First-principles data

Q: What does r2SCAN give for Cu2Sc2Se2TeS (space group P1)?
A: The mean atomic volume is 21.1 Å^3/atom.

Task: estimate the PBEsol result for SrCu2O4 (space group I41/a) (remark: doubtful).
Answer: orientationally averaged effective hole mass (harmonic average) 6.876 m₀

Q: What does M06-SX give for ZrNbSi2P2 (space group P4mm)?
A: The electronic DOS in a window of about ±0.2 eV centered on the Fermi energy is 0.154 states/eV per atom.

Task: estimate the LAK result for LaAgPb2Al (space group I-4m2).
Answer: mean atomic volume 28.6 Å^3/atom

Task: estimate the PBEsol result for TlSbF6 (space group R-3m) (started as C2/m).
Answer: bulk modulus B 19 GPa

Task: estimate the LDA result for La2Cu2O5 (space group Pbam) (+1.2% biaxial strain in the (001) plane).
Answer: electronic DOS in a window of about ±0.4 eV centered on the Fermi energy 0.247 states/eV per atom

Task: estimate the r2SCAN result for ordered Cd0.8Zn0.2O (space group R3m) (at 4 GPa).
Answer: mean atomic volume 15.0 Å^3/atom

Task: estimate the OFR2 result for MnPt2Ga (space group Fm-3m).
Answer: E_f -0.51 eV/atom